A Ti dopant on a Hf site in monoclinic HfO₂ (P2₁/c, #14) (charge -2, spin 1, about C1 symmetry, nucleus: O with 2 Hf at 1.97 to 2.04 Å and 1 Ti at 2.14 Å, 2.14 Å from the atom with the most spin) was studied in HSE06, where its a_iso(¹⁷O) equals 3.25 MHz, its electron–nuclear dipolar coupling constant T for ¹⁷O (A∥ = A_iso + 2T) equals -0.52 MHz, its nuclear quadrupole coupling constant of ¹⁷O equals 0.53 MHz, its asymmetry of the EFG tensor equals 0.70, its net unpaired spin inside the atomic Voronoi polyhedron equals 0.043 electrons and its integrated s spin density inside the atomic PAW sphere equals -0.001 electrons.
Within PBEsol on HSE06 geometries, Sb on Si's site in alpha-quartz SiO2 (P3221) (charge 0, spin 1/2, about C1 symmetry, nucleus: O with 2 Si at 1.62 to 1.63 Å, 3.32 Å from the atom with the most spin) is found to have an a_iso(¹⁷O) of -10.5 MHz, an electron–nuclear dipolar coupling constant T for ¹⁷O (A∥ = A_iso + 2T) of -1.50 MHz, a nuclear quadrupole coupling constant of ¹⁷O of -5.03 MHz and a net unpaired spin inside the atomic Voronoi polyhedron of 0.021 electrons.